With r2SCAN+rVV10, we obtain for the reaction Ru(CO)3(tmm·H)* + H2 → Ru(CO)2(tmm·H)(H2)* + CO on amorphous Ta2O5 with 4.7 OH per nm², carrying the product of O-H* + Ru(tmm)(CO)3 → O-Ru(CO)3(tmm·H)* (1.27 nm² cell) (remark: not checked against measurements; a lower path may exist; one patch of a glass that a learned potential made; the slab has a lower form) an activation barrier from the adsorbed state of 1.35 eV and an E<sub>TS</sub> relative to the separated reactants of 1.05 eV.
With r2SCAN+rVV10, we obtain for the reaction GeH4(g) + H* → GeH3* + H2(g) (exchange with a surface group; the molecule's Ge atom gives one of its own H atoms to the leaving group, and takes the surface's) at a surface Si atom on H-covered Si(001)-2×1, with one P atom just under the site (2.36 nm² cell) (remark: the saddle covers only part of the step) a ν<sub>i</sub>(TS), lower bound of 1141 1/cm.
With PBE0-D3(BJ), we obtain for gaseous AlMe2(NEt2) a d(Al-C), centre to ligand of 1.956 Å, a d(Al-N), centre to ligand of 1.782 Å, an intrinsic atomic orbital (IAO) charge of the central Al atom of 1.13 e and a q(Al) of the central atom from Bader analysis of 2.33 e.
Calculations on the gas-phase dissociative electron attachment e⁻ + Si(OMe)2 → Si(OMe) + OCH3⁻ with r2SCAN-D4//ωB97X-D3(BJ) (remark: not checked against measurements) yield a thermochemical reaction threshold ΔE(0 K) of 3.14 eV.
Calculations on a C atom (bonded to 2 H and 2 C) of intact adsorbed CpH on bare NiAl(110) (coverage 1.08 per nm²) with RPBE ΔSCF on r2SCAN+rVV10 geometries (remark: not checked against measurements) yield a core-level C 1s binding-energy shift (relative to C bonded to 2 H and 2 C in gaseous CpH, after adding the adsorbate-free surface's work function) of -1.40 eV.
Calculations on O-site vacancy in 5:1 In:Zn amorphous oxide (cation atomic ratio) (174-atom supercell, sample 5) with HISS (remark: a learned potential made the glass; not checked against measurements; corrected for the glass's own relaxation) yield a long-range migration barrier from the lowest-energy site, charge state +2 of 1.39 eV.
With ωB97X-D3(BJ), we obtain for gaseous HC3N (name: cyanoacetylene) a zero-point energy of 0.752 eV, a harmonic wavenumber of the lowest-frequency vibration of 241 1/cm and a highest harmonic vibrational frequency of 3474 1/cm.
Calculations on a germanium–silicon divacancy (V<sub>Ge</sub>–V<sub>Si</sub>) in zincblende GeSi [F-43m, #216] (an ordered alloy, charge -1, spin 1/2, about C1 symmetry, nucleus: Ge with 4 Si at 2.41 to 2.60 Å, 5.32 Å from the atom with the most spin) with HSE06 (remark: the ground state is unsure; sensitive to the k-mesh) yield an integrated spin magnetization in the atom's Voronoi volume of 0.032 electrons, a s-orbital spin population in the atom's PAW sphere of 0.005 electrons and an integrated p spin density inside the atomic PAW sphere of 0.014 electrons.
With PBEsol, we obtain for wz-Al<sub>0.67</sub>Sc<sub>0.33</sub>N with a cation-site Gd concentration of 2.08% (cell and ions relaxed to zero stress, one Al<sub>31</sub>Sc<sub>16</sub>GdN<sub>48</sub> SQS cell, single ferroelectric domain) (remark: not checked against measurements) a C<sub>11</sub> of 288 GPa, a C<sub>12</sub> of 147 GPa, a C<sub>13</sub> of 132 GPa, a C<sub>33</sub> of 182 GPa and a C<sub>44</sub> of 95 GPa.
With LAK on r2SCAN geometries, we obtain for a Zn atom (bonded to 4 O; 2.38 Å from the defect) at interstitial H (charge -1; as a hydroxyl; nearest metals Ga at 2.3 Å, Zn at 2.4 Å, Zn at 2.5 Å, Zn at 2.5 Å and In at 3.1 Å) in a-InGaZnO (In:Ga:Zn = 1:1:2) (remark: such values missed their lab check; a learned potential made the glass; it may ionize in a larger cell; metals trap two of the electrons, and in HSE06 such forms are almost never as stable as charge +1) a ⁶⁷Zn quadrupolar coupling constant C_Q of -18.7 MHz.
With r2SCAN-D4//ωB97X-D3(BJ), we obtain for the gas-phase ion-pair formation e⁻ + TiMe → Ti⁺ + CH3⁻ + e⁻ (remark: not checked against measurements) a thermochemical reaction threshold ΔE(0 K) of 9.02 eV.
With rev-vdW-DF2, we obtain for bond scission in SiCl<sub>3</sub>CH<sub>3</sub>* to give CH<sub>3</sub>* and SiCl<sub>3</sub>* on ZrSi<sub>2</sub>(021) with Si termination (axis convention c < a < b) (remark: not checked against measurements) a ΔE<sub>r</sub> (each adsorbed species calculated separately) of -1.11 eV.
With scalar-relativistic r2SCAN, we obtain for an isolated pair of neutral C and Sb atoms (lowest electronic state found) a HOMO level at 0.2 Å separation of -3.35 eV, a HOMO level at 0.25 Å separation of -3.88 eV, a HOMO level at 0.3 Å separation of -3.64 eV, a HOMO level at 0.35 Å separation of -2.80 eV, a HOMO level at 0.4 Å separation of -1.37 eV and a HOMO level at 0.45 Å separation of -2.94 eV.
Calculations on an O atom (bonded to 2 In and 2 Zn at 1.97 to 2.23 Å) in low-density a-InGaZnO<sub>4</sub> model with ρ = 5.24 g·cm⁻³ (defect-free, melt-quenched sample 4) with HSE06 on r2SCAN geometries (remark: such values missed their lab check; a learned potential made the glass) yield a ¹⁷O quadrupole coupling C_Q (eQV_zz/h) of -2.06 MHz.
Calculations on Pt2Mo-type VNi2 [Immm] (r2SCAN structure, axes a < b < c) with HSE06 yield a ballistic-limit conductance per cross-sectional area, current crossing the (111) plane of 1.35 ×10¹⁵ S/m².
With harmonic transition-state theory on r2SCAN+rVV10//rev-vdW-DF2, we obtain for the reaction AlH(N(CH3)2)* → Al(N(CH3)2)* + H* on W(110) (remark: the same calculation in rev-vdW-DF2 missed its lab check on barriers) a 200 °C forward rate constant, log10(k/s⁻¹) of 12.6, a 300 °C forward rate constant, log10(k/s⁻¹) of 12.7, a 400 °C forward rate constant, log10(k/s⁻¹) of 12.8 and a log₁₀(k_−1/s⁻¹), reverse step, per site with θ = 1 for each reacting adsorbate, T = 300 °C of 9.8.
With dielectric-dependent range-separated hybrid r2SCAN, we obtain for Nb substituting for W in an isolated 2H-WSe<sub>2</sub> monolayer biaxially compressed by 2% a ground-state charge for electron chemical potential at midgap of -1 e, a maximum stable defect charge q<sub>max</sub> of 0.00 e and a most negative stable charge state of -1 e.
With r2SCAN + SOC, we obtain for sylvanite (AgAuTe<sub>4</sub>) (structure optimized with r2SCAN, axes chosen so that c > a > b) (remark: without dispersion, so weakly bound layers or chains may lie too far apart; its Fermi surface is small, so slight doping could change this greatly; it has a gap, or nearly one, in some functional, so may be no metal) an average Fermi velocity of 3.05 ×10⁵ m/s.
With scalar-relativistic r2SCAN, we obtain for a single gas-phase pair of neutral Li and Sr atoms (lowest unrestricted SCF solution located) a ⟨S²⟩ at 0.1 Å of 3.76, a ⟨S²⟩ at 0.125 Å of 3.76, a ⟨S²⟩ at 0.15 Å of 3.76, a ⟨S²⟩ at 0.2 Å of 3.76, a ⟨S²⟩ at 0.25 Å of 3.77 and a ⟨S²⟩ at 0.3 Å of 3.77.
Calculations on a C–Mg defect pair (C<sub>O</sub>–Mg<sub>Hf</sub>) in monoclinic HfZrO<sub>4</sub> (HZO) [Pc, #7] (polar orthorhombic phase, Hf and Zr in alternate (001) planes, charge +2, at a 3-fold site of O, C1 symmetry, atom: the defect's C, with 2 O, 1 Mg and 1 Hf as neighbours) with r²SCAN yield a largest wavenumber from the one-atom partial Hessian (rest of the lattice frozen) of 1084 1/cm, a ν̃_E (intermediate-stiffness axis, all other atoms fixed) of 984 1/cm and a single-atom vibrational frequency in the softest direction with all other atoms frozen of 523 1/cm.
Calculations on a surface N atom (bonded to H and 2 Si, and to Hf of the adsorbate; donating an H bond to N; 0.9 Å below the adsorbate-free surface's top heavy atom) beside reacted HfBr4 (split into Br3Hf (on N) and Br (on Si)) on amorphous Si<sub>3</sub>N<sub>4</sub> surface with 4.3 NH<sub>2</sub> and 4.3 NH groups per nm² (adsorbate coverage of 0.86 per nm²) with HSE06 ΔSCF on r2SCAN+rVV10 geometries (remark: its lab check passed, but had no case like this; one small patch, and a learned potential made the glass; the surface is metastable, as it has a lower form; other products may be lower) yield a N 1s BE (vs. E<sub>vac</sub> of the adsorbate-free surface, one-point calibration to experiment) of 402.15 eV and a N 1s CLS relative to the substrate component of 1.08 eV.
Calculations on an amidinate adlayer of MeC(NMe)2 on CoAl(110) terminated by both Al and Co (0.91 nm² cell, Me-amd: N,N'-dimethylacetamidinate) with optB88-vdW//rev-vdW-DF2 (remark: not checked against measurements) yield a ΔE<sub>f</sub> per adsorbate at θ = 1.1 nm⁻² (ref. CH<sub>4</sub>(g), NH<sub>3</sub>(g), H<sub>2</sub>(g)) of 2.75 eV, a ΔE<sub>f</sub> per adsorbate at θ = 2.2 nm⁻² (ref. CH<sub>4</sub>(g), NH<sub>3</sub>(g), H<sub>2</sub>(g)) of 2.71 eV, a ΔE<sub>f</sub> per adsorbate at θ = 3.3 nm⁻² (ref. CH<sub>4</sub>(g), NH<sub>3</sub>(g), H<sub>2</sub>(g)) of 2.97 eV and a ΔE<sub>f</sub> per adsorbate at θ = 4.4 nm⁻² (ref. CH<sub>4</sub>(g), NH<sub>3</sub>(g), H<sub>2</sub>(g)) of 3.62 eV.
Calculations on SiH<sub>2</sub>(SiH<sub>3</sub>)-SiH<sub>3</sub> + H2O (F⁻-assisted aqueous Si–Si cleavage, Si cluster model) (3 extra explicit H2O, [etchant] = 1 M, direct route, no adduct) with LC-ωPBE-D3(BJ)/SMD//B3LYP-D4 (remark: this method missed its lab check) yield a Gibbs free energy of the reactant complex relative to the separated reactants at 25 °C of 29.7 kJ/mol, a Gibbs free energy of the intermediate (bond cleaved, new group on the central atom) relative to the separated reactants at 25 °C of 115.8 kJ/mol, a free energy of the hydrogen-transfer transition state TS2 with respect to the isolated reactants at 25 °C of 117.5 kJ/mol and a ΔG<sub>PC</sub> relative to isolated reactants (T = 25 °C) of -27.8 kJ/mol.
Calculations on C<sub>6</sub>H<sub>6</sub>O<sub>3</sub> in an aqueous medium (singlet, protonated at phenolic O; ligand, in any protonation state: maltolate) with B3LYP-D4/C-PCM with no outer waters yield a highest harmonic vibrational frequency of 3636 1/cm.
With ωB97X-D3(BJ), we obtain for the transition state of the gas-phase abstraction Ru(chd)(CO)3 + CH3 → Ru(cyclo[CH2CHCHCHCHCH])(CO)3 + CH4 (doublet path; chd: 1,3-cyclohexadiene) an unsigned imaginary frequency ν<sub>i</sub> of 1524 1/cm, a net charge of the first reactant fragment from Hirshfeld population analysis of 0.03 e and a sum of atomic spin populations over the first reactant of 0.45.
With transition-state theory on rev-vdW-DF2//r2SCAN+rVV10, we obtain for the reaction N-H* + Ru(PhEt)(Et-chd) → N-Ru(PhEt)(Et-chd·H)* (Ru(PhEt)(Et-chd) = (1-ethyl-1,4-cyclohexadiene)(ethylbenzene)ruthenium) on AlN(0001) surface terminated by NH<sub>2</sub> on three quarters of the top Al and by NH<sub>3</sub> on the remaining quarter (1.00 nm² slab cell, gas phase at 10 Pa) (remark: this method missed its lab check on sticking probabilities; a lower path may exist; crowded by its periodic images; includes a surface proton's move; the polar slab has an unscreened field; the product can fall back, so it assumes a further step that takes 1 s; with estimated vibrations) a common logarithm of the net per-site reaction rate in s⁻¹ at 150 °C, competition from other reactions ignored of -38.8, a common logarithm of the net per-site reaction rate in s⁻¹ at 250 °C, competition from other reactions ignored of -34.7, a common logarithm of the net per-site reaction rate in s⁻¹ at 350 °C, competition from other reactions ignored of -31.8 and a common logarithm of the net per-site reaction rate in s⁻¹ at 450 °C, competition from other reactions ignored of -29.7.
With LDA, we obtain for La,Ta-codoped polar orthorhombic Hf<sub>0.5</sub>Zr<sub>0.5</sub>O<sub>2</sub> (Pca2₁) with 12.5% La and 12.5% Ta on the cation sites (zero external stress, single Hf<sub>12</sub>Zr<sub>12</sub>La<sub>4</sub>Ta<sub>4</sub>O<sub>64</sub> SQS cell, concerted ferroelectric switching by O migration across the cation layers via Pbcm) (remark: the same calculation in r2SCAN+rVV10 missed its lab check; the polar phase is strongly distorted; real films switch at far lower fields) an intrinsic E<sub>c</sub> from the steepest slope of the path (forward) of 12.8 MV/cm and an intrinsic E<sub>c</sub> from the steepest slope of the path (backward) of 16.4 MV/cm.
Calculations on gaseous RhF(NH2)⁺ (triplet, cation of: amidofluororhodium) with ωB97X-D3(BJ) (remark: a ground state's spin is unsure) yield a zero-point energy of 0.736 eV, a harmonic wavenumber of the lowest-frequency vibration of 183 1/cm and a highest harmonic vibrational frequency of 3565 1/cm.
Calculations on the reaction CuCl* → Cu* + Cl* on Al-terminated θ-CuAl2(001) precovered with 6.8 CH3 per nm² (1.46 nm² surface supercell) with optB88-vdW//rev-vdW-DF2 (remark: the same calculation in rev-vdW-DF2 missed its lab check on clean surfaces' barriers; the saddle has no imaginary mode on a rigid slab; the surface itself rearranges; the layer rearranges into a higher form than its reference, and a lower one may exist) yield a transition-state energy referenced to the vapor-phase reactant of -2.37 eV.
Calculations on oxygen vacancy (V_O) in amorphous indium gallium zinc oxide with In:Ga:Zn = 3:2:1 (N = 174 atoms, sample 1, E<sub>F</sub> − E<sub>CBM</sub> = 0, with respect to ½O<sub>2</sub>) with HSE06 (remark: a learned potential made the glass; not checked against measurements) yield a formation energy at the most stable site in charge state +2 of 2.05 eV and a formation energy at the most stable site in charge state 0 of 2.33 eV.
With rev-vdW-DF2, we obtain for CH<sub>3</sub>CH(CH<sub>3</sub>)CH<sub>3</sub>(ads) → CH<sub>3</sub>CH(CH<sub>2</sub>)CH<sub>3</sub>(ads) + H(ads) on IrAl(110) with mixed Al/Ir termination (remark: not checked against measurements) a ΔE<sub>r</sub> (each adsorbed species calculated separately) of 0.05 eV.
With r2SCAN+rVV10, we obtain for an anatase TiO<sub>2</sub> supercell of 16 formula units with 1 Ca and 2 Ta substituting for Ti (lowest-energy configuration found, zero stress, space group P1) (remark: not checked against measurements) an ECN of Ca of 5.7, a maximum displacement of calcium atoms from their ideal sites of 0.06 Å, an average bond length d<sub>av</sub> of Ta of 1.962 Å, a min. Ta bond length of 1.882 Å, an ECN of Ta of 5.8 and a maximum displacement of tantalum atoms from their ideal sites of 0.11 Å.